Crystal  Space group  Method  Result
rhombohedral SnIn4HgS8  R3m, no. 160  DFT (r2SCAN)  unscreened intraband plasma energy 1.84 eV; minimum unscreened ħω_p over polarizations 1.76 eV; lowest plasmon frequency 15.83 eV; onset of interband transitions 0.48 eV; total solar absorptance of an opaque surface 77 %; luminous transmittance of a 10 nm thick film 70 %
monoclinic GaZn5Ir4  C2/m, no. 12  DFT (r2SCAN)  unscreened intraband plasma energy 4.53 eV; minimum unscreened ħω_p over polarizations 4.20 eV; lowest plasmon frequency 19.66 eV; Q_LSP (−ε′/ε″) at 633 nm 0.25; total solar absorptance of an opaque surface 39 %; luminous transmittance of a 10 nm thick film 24 %
Li2HfPd2  I4/mmm  DFT (r2SCAN)  unscreened intraband plasma energy 4.90 eV; minimum unscreened ħω_p over polarizations 4.30 eV; lowest plasmon frequency 9.84 eV; Q_LSP (−ε′/ε″) at 633 nm 0.41; total solar absorptance of an opaque surface 41 %; luminous transmittance of a 10 nm thick film 42 %
monoclinic VTiN  P21/c, no. 14  DFT (r2SCAN)  unscreened intraband plasma energy 2.45 eV; minimum unscreened ħω_p over polarizations 2.22 eV; lowest plasmon frequency 13.84 eV; total solar absorptance of an opaque surface 43 %; luminous transmittance of a 10 nm thick film 19 %; hyperbolic window width 0.00 eV
orthorhombic AlCrB4  Immm, no. 71  DFT (r2SCAN)  unscreened intraband plasma energy 2.72 eV; minimum unscreened ħω_p over polarizations 1.87 eV; total solar absorptance of an opaque surface 53 %; luminous transmittance of a 10 nm thick film 33 %; hyperbolic window width 0.00 eV; mean ε2 over 800–2500 nm (interband only, no Drude term) 24
cubic AlTi3O  Pm-3m, no. 221  DFT (r2SCAN)  unscreened intraband plasma energy 3.38 eV; lowest plasmon frequency 8.66 eV; total solar absorptance of an opaque surface 45 %; luminous transmittance of a 10 nm thick film 17 %; mean ε2 over 800–2500 nm (interband only, no Drude term) 29
monoclinic Zn3AuZr  P21/m, no. 11  DFT (r2SCAN)  unscreened intraband plasma energy 3.44 eV; minimum unscreened ħω_p over polarizations 2.79 eV; lowest plasmon frequency 13.47 eV; Q_LSP (−ε′/ε″) at 633 nm 0.11; total solar absorptance of an opaque surface 42 %; luminous transmittance of a 10 nm thick film 27 %
rhombohedral YLaTe2  R3m, no. 160  r2SCAN+rVV10  unscreened intraband plasma energy 1.93 eV; minimum unscreened ħω_p over polarizations 1.63 eV; lowest plasmon frequency 14.94 eV; total solar absorptance of an opaque surface 55 %; luminous transmittance of a 10 nm thick film 67 %; hyperbolic window width 0.00 eV
rhombohedral Pt2Ba3  R-3m, no. 166  r2SCAN+rVV10  unscreened intraband plasma energy 2.55 eV; lowest plasmon frequency 5.96 eV; total solar absorptance of an opaque surface 63 %; luminous transmittance of a 10 nm thick film 57 %; hyperbolic window width 0.00 eV; mean ε2 over 800–2500 nm (interband only, no Drude term) 15
rhombohedral CuPdNi2Sc4  R-3m, no. 166  DFT (r2SCAN)  unscreened intraband plasma energy 5.07 eV; lowest plasmon frequency 12.95 eV; Q_LSP (−ε′/ε″) at 633 nm 0.21; total solar absorptance of an opaque surface 40 %; luminous transmittance of a 10 nm thick film 46 %; hyperbolic window width 0.00 eV
tetragonal Sn3Y2  P4/m, no. 83  DFT (r2SCAN)  unscreened intraband plasma energy 3.26 eV; minimum unscreened ħω_p over polarizations 2.63 eV; lowest plasmon frequency 13.97 eV; Q_LSP (−ε′/ε″) at 633 nm 0.17; total solar absorptance of an opaque surface 39 %; luminous transmittance of a 10 nm thick film 20 %
orthorhombic Hf2ScMgN4  Imma, no. 74  DFT (r2SCAN)  unscreened intraband plasma energy 4.96 eV; minimum unscreened ħω_p over polarizations 4.68 eV; lowest plasmon frequency 1.89 eV; transparency bandwidth above the plasmon resonance 1.18 eV; total solar absorptance of an opaque surface 49 %; luminous transmittance of a 10 nm thick film 94 %